{"formula": "amorphous SiO2 with 4.1 OH per nm²", "case": "reaction O-[C4H12NSi]* + MoOF4 → O-MoOF3* + [C4H12NSi]F at a full inhibitor layer of bis(dimethylamino)dimethylsilane (bound by SiMe2(NMe2)2 + H* → SiC4H12N* + C2H7N; 2.1 per nm²), less one molecule per cell,, 1.45 nm² cell, gas at 10 Pa", "xc": "transition-state theory on HSE06-D3(BJ)//r2SCAN+rVV10", "remark": "not checked against measurements; an unconfirmed saddle; one patch of a glass that a learned potential made; the reference layer relaxed to a lower form; the slab has a lower form; with estimated vibrations", "log10(net TOF / s⁻¹) at 250 °C, without competing reactions": -6.6, "log10(net TOF / s⁻¹) at 400 °C, without competing reactions": -5.2, "log10(net TOF / s⁻¹) at 550 °C, without competing reactions": -4.3}
{"formula": "amorphous Si3N4 with 4.3 NH2 and 4.3 NH per nm²", "case": "reaction NH2* + phenol → OPh* + NH3, 1.16 nm² cell, gas at 10 Pa", "xc": "transition-state theory on HSE06-D3(BJ)//r2SCAN+rVV10", "remark": "r2SCAN+rVV10 missed its lab check on sticking probabilities; its edge-sharing tetrahedra may be unusually reactive; one patch of a glass that a learned potential made; the slab has a lower form; with estimated vibrations", "log10(net TOF / s⁻¹) at 150 °C, without competing reactions": -3.0, "log10(net TOF / s⁻¹) at 250 °C, without competing reactions": -2.6, "log10(net TOF / s⁻¹) at 350 °C, without competing reactions": -2.4, "log10(net TOF / s⁻¹) at 450 °C, without competing reactions": -2.2}
{"formula": "clean Ru(0001)", "case": "reaction Ru(EtCp)2 → C14H17Ru* + H* (by C-H scission; Ru(EtCp)2 = bis(ethylcyclopentadienyl)ruthenium) at a full inhibitor layer of chlorotrimethylsilane (bound by SiMe3Cl → SiC3H8Cl* + ½ H2; 1.9 per nm²), 1.57 nm² slab cell, gas phase at 10 Pa", "xc": "transition-state theory on optB88-vdW//r2SCAN+rVV10", "remark": "not checked against measurements; an unconfirmed saddle; assumes that the H is carried off; other bonds change too; the inhibitors move aside, over an unknown barrier; with estimated vibrations", "log10(net TOF / s⁻¹) at 150 °C, without competing reactions": 4.2, "log10(net TOF / s⁻¹) at 250 °C, without competing reactions": 4.1, "log10(net TOF / s⁻¹) at 350 °C, without competing reactions": 4.1}